{"compound": "gas-phase reaction SnHMe3 → SnMe3 + H", "method": "a collision-limit estimate on PBE0-D3(BJ)", "remark": "not checked against measurements", "maximum possible log10 k∞ at 200 °C, k∞ in s⁻¹": -17.2, "maximum possible log10 k∞ at 300 °C, k∞ in s⁻¹": -11.3, "maximum possible log10 k∞ at 400 °C, k∞ in s⁻¹": -7.2}
{"compound": "gas-phase reaction NbCl5(NMe3) → NbCl5 + NMe3", "method": "a collision-limit estimate on ωB97M(2)//PBE0-D3(BJ)", "remark": "not checked against measurements", "maximum possible log10 k∞ at 200 °C, k∞ in s⁻¹": 8.3, "maximum possible log10 k∞ at 300 °C, k∞ in s⁻¹": 10.2, "maximum possible log10 k∞ at 400 °C, k∞ in s⁻¹": 11.5}